bare amorphous HfO2 substrate, reaction HfCl4 → HfCl3* + Cl* at a full inhibitor layer of (dimethylamino)trimethylsilane (bound by SiMe3(NMe2) → SiC3H9* + C2H6N*; 0.8 per nm²), surface cell area 1.19 nm², p = 10 Pa | transition-state theory on optB88-vdW//r2SCAN+rVV10 (remark: not checked against measurements; from a constrained structure, not a true saddle; one patch of a glass that a learned potential made; with estimated vibrations) | log10 of the rate constant from the adsorbed state in s⁻¹ at 250 °C 11.7
methylated amorphous SiO2 with 2.8 Si-CH3/nm² and 1.4 OH/nm² (model of SiOCH), reaction C-H* + RuO4 → C-(RuO4·H)* at a full inhibitor layer of butylphosphonic acid (bound by BuPO3H2 + OH* → PC4H10O3* + H2O; 0.7 per nm²), surface cell area 1.45 nm², p = 10 Pa | transition-state theory on rev-vdW-DF2//r2SCAN+rVV10 (remark: not checked against measurements; one patch of a glass that a learned potential made; the slab may have a lower form; with estimated vibrations) | log10 of the rate constant from the adsorbed state in s⁻¹ at 250 °C 1.6